According to PBEsol, tetragonal Nb₃O₇ (space group I4̄m2) has an E_f of -2.66 eV/atom.
According to PBE, tetragonal Hf₃Au₂ (space group P4₂/mnm) has a net magnetic moment μ of 0.00 μB per atom.
According to r2SCAN+rVV10, tetragonal LiAgAl₂Te₄ (space group I4̄2m) has a volume per atom of 29.7 Å³ per atom.
According to r2SCAN, Ca2AgZn2P3 (space group P63/mmc) has a crystal density of 4.29 g/cm^3, a formation energy with respect to competing phases of 39 meV per atom and a cohesive energy per atom of 3.34 eV/atom.